* ZrTiS4 (space group P2/m): BEEF-vdW (remark: doubtful) electron band mass 0.68 m_e
* BaLi2SSe2SiTe (space group No. 8): LDA electron band mass 0.38 m_e
* CaSb2F12 (space group C2): r²SCAN+D3(BJ) electron band mass 0.85 m_e
* AlBaGaS4 (space group No. 125): r2SCAN electron band mass 0.40 m_e
* ordered In0.5Ga0.5S0.5Te0.5 (space group No. 160), sheet, 3 layers: HISS electron band mass 0.20 m_e
* MgBeCd2Te4 (space group Cm): PBEsol electron band mass 0.12 m_e
* Ca4Po3Te (space group No. 221): r2SCAN electron band mass 0.36 m_e
* As4Ga3In3P2 (space group No. 6): r²SCAN+D4 electron band mass 0.05 m_e
* Al4As2GaN3 (space group No. 1): PBEsol (remark: doubtful) electron band mass 0.29 m_e
* BaHgKSb (space group No. 216): HSE06 electron band mass 0.21 m_e
* O6RaSb2 (space group No. 162): r²SCAN+D4 electron band mass 0.39 m_e
* N2Te3Y4 (space group No. 12): AM05 electron band mass 0.51 m_e
* BrF4I3Rb4 (space group No. 38): r²SCAN-L electron band mass 0.97 m_e
* ordered SiSbTe1.5S1.5 (space group No. 1): PBEsol+D3(BJ) electron band mass 0.19 m_e
* Al2As4Ba2Sr (space group No. 12): GAM electron band mass 0.31 m_e
* AsB4P3 (space group No. 215): r2SCAN electron band mass 0.31 m_e